DFT results

| crystal | symmetry | functional | remark | net spin moment [μB/atom] |
|---|---|---|---|---|
| Co15Pt5Cu7Ge | P-3m1 | r²SCAN | the magnetic order is undecided | 1.07 |
| Ca2Ni7 | R-3m | r²SCAN | the magnetic order is undecided | 0.33 |
| Cu7Se4 | C2/m | r²SCAN | - | 0.00 |
| LiScU2O4Cl8 | C2/m | r2SCAN+rVV10 | - | 0.00 |
| Rh | P4132 | r²SCAN | the magnetic order is undecided | 0.30 |
| CuTiRuO6 | Cmmm | r²SCAN | - | 0.00 |
| LaPdH3 | Pm-3m | r²SCAN | - | 0.00 |
| Ra4CuAsS3 | P-3m1 | r²SCAN | - | 0.00 |